DFT results

PBEsol gives BiCa2F (P4/nmm) an energy of formation of -2.0 eV per atom. r²SCAN gives CoRaO6At (P312) an energy of formation of -1.3 eV per atom. r²SCAN predicts that K2SrSnBr6 (R3) has an energy of formation of -1.9 eV per atom. PET-OMat-S (machine-learned potential) predicts that PbSnSi4Ge6 (C2) has an energy of formation of 0.1 eV per atom. PBEsol predicts that Tb3Y2Ru2O12 (C2/m) has an energy of formation of -2.8 eV per atom. PBEsol gives Bi2Sr3 (P-3m1) an energy of formation of -0.9 eV per atom. PBEsol gives BaAg2GeS4 (I222) an energy of formation of -0.8 eV per atom. PBEsol gives Ga2Cu3Pd4 (P-3m1) an energy of formation of -0.4 eV per atom. optB86b-vdW gives chalcopyrite AgAlSe2 (I-42d) (remark: doubtful: it includes the strain energy of another functional's geometry) an energy of formation of -0.6 eV per atom. r²SCAN+D3(BJ) predicts that VNbHf2N4 (Cm) (remark: doubtful: it includes the strain energy of another functional's geometry) has an energy of formation of -1.6 eV per atom. r²SCAN gives CaY2Au2ZnIn3 (Imm2) an energy of formation of -0.7 eV per atom. PET-OMAD-S (machine-learned potential) predicts that Y2SnC (P63/mmc) has an energy of formation of -0.6 eV per atom. r²SCAN predicts that ordered Zr0.5Ti2.5O4 (Cmmm) has an energy of formation of -3.0 eV per atom. SCAN+rVV10 gives wolframite-type TaGaO4 (P2/c) (remark: doubtful: it includes the strain energy of another functional's geometry) an energy of formation of -2.7 eV per atom. r²SCAN predicts that YPdZn (P-62m) has an energy of formation of -0.8 eV per atom. r²SCAN gives AgIrMoW (Pmma) an energy of formation of 0.2 eV per atom. PBEsol gives NbSeI (F-43m) an energy of formation of -0.9 eV per atom. BEEF-vdW gives Na3Ba3SbBi2 (P-62m) an energy of formation of -0.8 eV per atom. PBEsol gives AuLaSrGe (F-43m) an energy of formation of -0.7 eV per atom. r²SCAN gives Pd8Mg (I4/mmm) an energy of formation of -0.2 eV per atom. PET-MAD-S 1.6 (machine-learned potential) predicts that In6Au2Pd (Immm) has an energy of formation of -0.4 eV per atom. rVV10 gives RhIrSr6C6P4N2 (Pm) (remark: doubtful: it includes the strain energy of another functional's geometry) an energy of formation of -0.4 eV per atom. OFR2 gives Ti3Sb (Pm-3m) (remark: doubtful: it includes the strain energy of another functional's geometry) an energy of formation of -0.4 eV per atom. PET-OMat-S (machine-learned potential) predicts that La8P4Se3 (C2/m) has an energy of formation of -1.7 eV per atom. MACE-MPA-0 (machine-learned potential) predicts that BaLaCuS3 (P21/m) has an energy of formation of -1.7 eV per atom. AM05 predicts that Ni4Au3In2 (C2/m) (remark: doubtful: it includes the strain energy of another functional's geometry) has an energy of formation of -0.1 eV per atom. MS-B86bl gives W2MoNb2Ta (C2/m) (remark: doubtful: it includes the strain energy of another functional's geometry) an energy of formation of -0.1 eV per atom. HSE06 gives Zn4Ag4Li (I4/mmm) an energy of formation of -0.1 eV per atom. LDA gives Cu4Ag2Ni (Cm) (remark: doubtful: it includes the strain energy of another functional's geometry) an energy of formation of 0.1 eV per atom. HSE06 predicts that NbTa2ZrN4 (P-6m2) (remark: doubtful: it includes the strain energy of another functional's geometry) has an energy of formation of -1.4 eV per atom. PBEsol predicts that CuScOS (R-3m) has an energy of formation of -2.0 eV per atom. optB88-vdW predicts that AlZn2La3 (P4/mmm) (remark: doubtful: it includes the strain energy of another functional's geometry) has an energy of formation of -0.4 eV per atom.